According to HISS, a thin (110)-oriented layer of Y$_{4}$AgAl$_{3}$ (t ≈ 10 Å, outermost Al atoms replaced with Cd) has a work function of 3.6 eV.
At the r2SCAN+SOC level, a (010) slab of RuB (Immm) (7.4 Å thick layer) shows a work function of 5.5 eV.
According to r2SCAN+D3(BJ), a 2D form of NbSn$_{2}$S$_{4}$Se$_{2}$ (C2/m) (thickness of 2 layers) has a work function of 5.7 eV.
At the PBEsol level, the (101) surface of Zr2Ta2Rh (I4/mmm) (13.0 Å film) shows a work function of 3.2 eV.
According to r2SCAN, a (010) slab of YSc$_{2}$PtGa$_{3}$Ge$_{2}$ (Amm2) (5.9 Å thick layer) (remark: doubtful) has a work function of 3.6 eV.
At the PBEsol level, a thin (11$\bar{2}$0)-oriented layer of Ta$_{2}$Nb$_{2}$C$_{3}$ (thickness: approx. 8 Å, indexing: ordered cell, substitution: V for outermost Ta) shows a work function of 3.8 eV.
According to PBEsol, a (100) slab of HfNiSi$_{3}$ (Cmmm) (5.8 Å thick layer) has a work function of 4.7 eV.
At the HSE03 level, a (110) slab of AgCu$_{3}$ (P4/mmm) (9.5 Å thick layer) (remark: doubtful) shows a work function of 4.3 eV.
At the r2SCAN+rVV10 level, a (10$\bar{1}$0) slab of Y$_{3}$NiGa$_{3}$Si$_{2}$ (P$\bar{6}$2m) (5.9 Å thick layer) shows a work function of 3.4 eV.
At the PBEsol level, a (0001) slab of rhombohedral DyOF (6.3 Å thick layer) shows a work function of 4.5 eV.
According to r2SCAN, a (100) slab of TiMnSb (P4/nmm) (4.1 Å thick layer) has a work function of 4.0 eV.
According to HSE06, a (11$\bar{2}$0) slab of RhTeS$_{2}$ (R$\bar{3}$m) (8.8 Å thick layer) has a work function of 4.8 eV.
At the PBEsol level, a (10$\bar{1}$0) slab of ZrV$_{2}$ (P6$_{3}$/mmc) (13.4 Å thick layer) shows a work function of 3.7 eV.
At the HSE06 level, a (010) slab of CaPtAl (Pbcm) (3.8 Å thick layer) (remark: doubtful) shows a work function of 3.3 eV.
At the LDA level, a (100) slab of In$_{6}$GaSn$_{2}$ (C2/m) (12.4 Å thick layer) shows a work function of 4.3 eV.
According to LDA, a (010) slab of HfTiMo$_{2}$N$_{4}$ (C2/m) (5.8 Å thick layer) has a work function of 3.1 eV.
According to PBEsol, a (111) slab of Pd$_{2}$P (Fm$\bar{3}$m) (9.8 Å thick layer) has a work function of 4.4 eV.
According to v2-sregTM, a (010) slab of Sr$_{2}$CaAu (Pnma) (10.3 Å thick layer) has a work function of 2.7 eV.
At the r2SCAN level, the neutral Ga vacancy in a sheet of GaBNP (periodic cell with 32 atoms) (remark: doubtful) shows a work function of 5.5 eV.
At the PBEsol level, a thin (110)-oriented layer of WMoPt$_{4}$ (t ≈ 8 Å, outermost Mo atoms replaced with Ti) shows a work function of 5.0 eV.
According to LDA, the (010) surface of IrNi5 (Amm2) (7.6 Å film) has a work function of 4.5 eV.
According to vdW-DF3-opt2, a (11$\bar{2}$0) slab of Hf$_{2}$PSe (R3m) (5.4 Å thick layer) has a work function of 4.0 eV.
According to HSE06, the (11-20) surface of AgCu3Al2 (P3m1) (4.1 Å film) (remark: doubtful) has a work function of 4.5 eV.
At the TASK level, a (100) slab of MgLaPdSi$_{2}$ (I$\bar{4}$m2) (6.3 Å thick layer) shows a work function of 3.6 eV.
According to r2SCAN, a (110) slab of LiMgPtSb (F$\bar{4}$3m) (4.6 Å thick layer) has a work function of 3.5 eV.
According to HSE06, a (11$\bar{2}$0) slab of La$_{3}$Bi$_{2}$S (P$\bar{3}$m1) (4.5 Å thick layer) has a work function of 2.9 eV.
According to r2SCAN, a thin (110)-oriented layer of VPt$_{3}$Zn$_{2}$ (thickness ≈ 8 Å, indexed as {110} in the underlying tetragonal cell, Pd substituted for the outermost Pt) has a work function of 4.5 eV.
According to vdW-DF3-opt2, a (0001) slab of Ta$_{2}$Nb$_{5}$ (R$\bar{3}$m) (19.9 Å thick layer) has a work function of 4.2 eV.
According to LDA, a (10$\bar{1}$0) slab of Sc$_{6}$ZnBi$_{2}$ (P$\bar{6}$2m) (6.7 Å thick layer) has a work function of 3.7 eV.
At the HSE06 level, a (001) slab of Ca$_{8}$PtIn$_{2}$ (C2/m) (6.7 Å thick layer) shows a work function of 3.1 eV.
At the r2SCAN level, a (110) slab of Hf$_{2}$ZrCo$_{3}$ (P4/mmm) (4.4 Å thick layer) (remark: doubtful) shows a work function of 3.9 eV.
According to HSE06, the (010) surface of TiNbNi (Ima2) (9.1 Å film) has a work function of 3.5 eV.